Computed values

Task: estimate the DFT (PBEsol) result for the solute Pt on the (111) surface of Cu [Fm-3m] (unreconstructed, with the A step (close-packed, with a square microfacet), on the vicinal (557) surface with terraces 12.4 Å wide, one Pt per 7.6 Å of step, with Pt as an adatom on the terrace, in an hcp hollow).
Answer: z − z(unrelaxed terrace) 1.82 Å and closest Pt-Cu contact 2.40 Å

Q: What does DFT (PBEsol) give for adsorbed N* on the (111) facet of cubic Ir [#225] (surface: vicinal (332) (unreconstructed), step: B (close-packed, triangular microfacet), terrace width: 12.5 Å, coverage: 1 N/8.1 Å of step, site: mid-terrace hcp hollow, coordination: 3 Ir_terrace)?
A: The z − z(unrelaxed terrace) is 1.08 Å and the closest N-Ir contact is 1.95 Å.